Calculated properties

Formula, Space group, Case, Functional, Remark, Result
Al(CH3CH(CH2)CH3)3 adsorbed on Al-terminated RuAl(100) precovered with 1.2 chd per nm², -, "1.61 nm² cell, chd: 1,3-cyclohexadiene", r2SCAN+rVV10//rev-vdW-DF2, the same calculation in rev-vdW-DF2 missed its lab check on clean surfaces, energy of adsorption (negative = exothermic) -1.07 eV
a-In-Ga-O (cation ratio In:Ga = 3:1), -, "O atom (bonded to 2 In and 1 Ga at 1.85 to 2.13 Å), defect-free, quenched sample 5", r2SCAN, such values missed their lab check; a learned potential made the glass, C_Q(¹⁷O) 4.04 MHz; η (EFG) 0.39
gas-phase ligand-exchange reaction ScBr3 + SiH2I2 → ScBr2I + SiH2BrI, -, -, transition-state theory with Eckart tunneling on PW6B95-D3(BJ)//ωB97X-D3(BJ), not checked against measurements, log₁₀ of the rate coefficient in cm³ molecule⁻¹ s⁻¹ at 100 °C in the high-pressure limit -16.3; log₁₀ of the rate coefficient in cm³ molecule⁻¹ s⁻¹ at 200 °C in the high-pressure limit -16.1; log₁₀ of the rate coefficient in cm³ molecule⁻¹ s⁻¹ at 300 °C in the high-pressure limit -15.9; log₁₀ of the rate coefficient in cm³ molecule⁻¹ s⁻¹ at 400 °C in the high-pressure limit -15.8
B-Nb2O5, C2/c, Ag substituting for Nb, r2SCAN, -, "nearest-neighbor Ag-O distance (charge state -3) 2.05 angstrom; Ag displacement from the ideal lattice site, charge state -3 0.10 angstrom; nearest-neighbor Ag-O distance (charge state -4) 2.19 angstrom; Ag displacement from the ideal lattice site, charge state -4 0.07 angstrom"